{"formula": "rhombohedral trifluoride-type AlF₃(101̄0) with an Os(0001) overlayer", "xc": "r²SCAN+rVV10", "remark": "this method failed a lab check: a work of adhesion's change between two substrates", "separation work [J m⁻²]": 0.25, "min(W_sep, 2γ_metal) [J m⁻²]": 0.25, "θ_c [degrees]": 159}
{"formula": "CaMg₂/β-Ga₂O₃(001)", "xc": "r²SCAN", "interface energy [J m⁻²]": -3.67}
{"formula": "BaSnO₃(100) [Pm3̄m] on top of BaMg₂Sb₂(0001) [P3̄m1]", "xc": "r²SCAN+rVV10", "ideal work of separation (W_sep) [J m⁻²]": 1.91, "shortest interfacial contact distance [angstrom]": 2.00, "interfacial dipole energy [eV]": -0.16}
{"formula": "ThN(100) [Fm3̄m]/CsPbBr₃(010) [Pnma] interface", "xc": "r²SCAN+rVV10 with HSE06 band edges", "remark": "this method failed a lab check: a barrier's change between two metals on one substrate", "E_F − E_v at the interface [eV]": 0.86}
{"formula": "La₂BiO₂(103) [I4/mmm]/CaGa₂As₂(101̄4) [R3̄m] interface", "xc": "r²SCAN+rVV10 with HSE06 band edges", "remark": "this method failed a lab check: a barrier's change between two metals on one substrate", "E_c − E_F at the interface [eV]": 0.92, "E_F − E_v at the interface [eV]": -0.52}
{"formula": "ScPd₂Ga/AlGaAs₂(001)", "xc": "r²SCAN", "interface energy [J m⁻²]": 0.69}
{"formula": "Sm/GaP(110)", "xc": "r²SCAN with HSE06 band edges", "remark": "this method failed a lab check: a barrier's change between two contacts on one III–V crystal; this method failed a lab check: a barrier's change between two nitrides or other such compounds on Si or Ge; 4f levels left out", "E_c − E_F at the interface [eV]": 1.04, "E_F − E_v at the interface [eV]": 1.19}
{"formula": "Pm-3m HfRu(100) on P-421m BaSe3(001)", "xc": "r²SCAN+rVV10 with HSE06 band edges", "remark": "this method failed a lab check: a barrier's change between two metals on one substrate", "E_c − E_F at the interface [eV]": 0.23, "E_F − E_v at the interface [eV]": 1.62}
{"formula": "CdSe0.875Te0.125/AlAs0.0625Sb0.9375 on InAs(110)", "xc": "HSE06 with spin–orbit coupling", "barrier height for holes going from CdSe₀.₈₇₅Te₀.₁₂₅ to AlAs₀.₀₆₂₅Sb₀.₉₃₇₅ [eV]": -0.970, "calculated bandgap of CdSe₀.₈₇₅Te₀.₁₂₅ [eV]": 1.232, "calculated bandgap of AlAs₀.₀₆₂₅Sb₀.₉₃₇₅ [eV]": 1.426}
{"formula": "C40-type TaSi₂(101̄1) with a Pt(111) overlayer", "xc": "r²SCAN+rVV10", "film–substrate separation [angstrom]": 1.62}
{"formula": "crystalline HfC in contact with Al₂O₃, interfacial oxygen 4.5 nm⁻²", "xc": "r²SCAN with HSE06 band edges", "remark": "a learned potential made the glass; doubtful", "E_F − E_v at the interface [eV]": 4.591}
{"formula": "W₂C(010) [Pbcn]/AlN(101̄0) [P6₃mc] interface", "xc": "r²SCAN+rVV10 with HSE06 band edges", "remark": "this method failed a lab check: a barrier's change between two metals on one substrate", "E_c − E_F at the interface [eV]": 2.43, "E_F − E_v at the interface [eV]": 3.22}
{"formula": "Ti₃AlN(111) [Pm3̄m]/HfSe₂(0001) [P3̄m1] interface", "xc": "r²SCAN+rVV10 with HSE06 band edges", "remark": "this method failed a lab check: a barrier's change between two metals on one substrate", "E_c − E_F at the interface [eV]": 0.17, "E_F − E_v at the interface [eV]": 0.83}
{"formula": "Bi₂O₂S(021) [Pnnm]/K₂PdCl₄(100) [P4/mmm] stack", "xc": "r²SCAN+rVV10 with HSE06 band edges", "barrier height for holes going from Bi₂O₂S to K₂PdCl₄ [eV]": 1.15}
{"formula": "Ta₅Si₃/Si(001), with Ge segregated at the interface", "xc": "r²SCAN with HSE06 band edges", "remark": "this method failed its lab check", "E_c − E_F at the interface [eV]": 0.50, "E_F − E_v at the interface [eV]": 0.62}
{"formula": "amorphous B2Sr2O5 on 4H-SiC", "xc": "r²SCAN with hybrid band edges", "remark": "a learned potential made the glass", "barrier height for holes going from 4H-SiC to B₂Sr₂O₅ [eV]": 2.858}
{"formula": "crystalline HfYN₂ in contact with HfO₂, interfacial oxygen 2 nm⁻²", "xc": "r²SCAN", "remark": "a learned potential made the glass; this method failed its lab check", "eWF [eV]": 3.679}
{"formula": "P6/mmm AlB2(10-12) on F-43m GaSb(110)", "xc": "r²SCAN+rVV10", "shortest interfacial contact distance [angstrom]": 2.25, "interfacial dipole energy [eV]": 0.85}
{"formula": "LuPd(111) [Pm3̄m] on top of SrCaGe(001) [Pnma]", "xc": "r²SCAN+rVV10", "remark": "this method failed a lab check: work of separation", "ideal work of separation (W_sep) [J m⁻²]": 1.79}
{"formula": "Si(100) [Fd3̄m]/BaI₂(100) [Pnma] stack", "xc": "r²SCAN+rVV10 with HSE06 band edges", "barrier height for holes going from Si to BaI₂ [eV]": 2.25, "barrier height for electrons going from BaI₂ to Si [eV]": -0.53}
{"formula": "Si0.21875Ge0.78125/Ge on Ge(110)", "xc": "HSE06 with spin–orbit coupling", "barrier height for electrons going from Si₀.₂₁₈₇₅Ge₀.₇₈₁₂₅ to Ge [eV]": 0.034, "barrier height for holes going from Si₀.₂₁₈₇₅Ge₀.₇₈₁₂₅ to Ge [eV]": -0.150, "calculated bandgap of Si₀.₂₁₈₇₅Ge₀.₇₈₁₂₅ [eV]": 0.832, "calculated bandgap of Ge [eV]": 0.716}
{"formula": "Zn(0001) on C(111) (diamond structure)", "xc": "r²SCAN+rVV10", "film–substrate separation [angstrom]": 2.65}
{"formula": "NiMnSb(111) [F4̄3m] on top of MoS₂(0001) [R3m]", "xc": "r²SCAN+rVV10", "remark": "this method failed a lab check: work of separation", "ideal work of separation (W_sep) [J m⁻²]": 1.08}
{"formula": "Hf₀.₅Ti₀.₅O₁.₂₂N₀.₅₂ on Si", "xc": "dielectric-dependent PBE0", "remark": "a learned potential made the glass; this method failed its lab check", "calculated dielectric film band gap (E_g) [eV]": 3.445}
{"formula": "Sb_Si substitutional defect at the Si(111)-SiO₂ interface, abrupt-interface model", "case": "at a coverage of 0.65 × 10¹⁴ atoms cm⁻²", "xc": "r²SCAN", "remark": "a nearly equal site gives another shift; includes band bending; an idealized interface; this method failed its lab check", "dopant-induced potential step at the SiO₂/Si interface (positive when SiO₂ bands rise relative to Si) [eV]": -0.36}
{"formula": "Sb₂Se₃(100) [Pnma] on top of Pb₂ZrTiO₆(110) [I4mm] [perovskite (100)]", "xc": "r²SCAN+rVV10", "ideal work of separation (W_sep) [J m⁻²]": 0.39, "shortest interfacial contact distance [angstrom]": 2.73, "interfacial dipole energy [eV]": -0.18}
{"formula": "AlGaN (Al content 31.25%)/GaN on GaN(0001)", "xc": "HSE06 with spin–orbit coupling", "barrier height for electrons going from Al₀.₃₁₂₅Ga₀.₆₈₇₅N to GaN [eV]": -0.333, "calculated bandgap of Al₀.₃₁₂₅Ga₀.₆₈₇₅N [eV]": 3.795, "calculated bandgap of GaN [eV]": 3.223}
{"formula": "Mo3Si on InGaAs2(110)", "xc": "r²SCAN with HSE06 band edges", "remark": "this method failed a lab check: a barrier's change between two contacts on one III–V crystal; this method failed a lab check: a barrier's change between two nitrides or other such compounds on Si or Ge", "E_c − E_F at the interface [eV]": -0.16, "E_F − E_v at the interface [eV]": 0.68}
{"formula": "MoSi₂(001) [I4/mmm] on top of YSi₂(001) [I4₁/amd]", "xc": "r²SCAN+rVV10", "ideal work of separation (W_sep) [J m⁻²]": 2.40, "shortest interfacial contact distance [angstrom]": 2.24, "work function difference (MoSi₂ minus YSi₂) [eV]": 0.11}
{"formula": "crystalline Zr₃W in contact with HfO₂, interfacial oxygen 4.5 nm⁻²", "xc": "r²SCAN with HSE06 band edges", "remark": "a learned potential made the glass; doubtful", "E_F − E_v at the interface [eV]": 4.419}
{"formula": "Pd₇Se₂(001) [P2₁/c] on top of MoSe₂(0001) [P6₃/mmc]", "xc": "r²SCAN+rVV10", "remark": "this method failed a lab check: work of separation", "ideal work of separation (W_sep) [J m⁻²]": 0.93}
{"formula": "PtSb/ZnO(101̄0)", "xc": "r²SCAN with HSE06 band edges", "remark": "this method failed its lab check", "E_c − E_F at the interface [eV]": 0.15, "E_F − E_v at the interface [eV]": 2.35}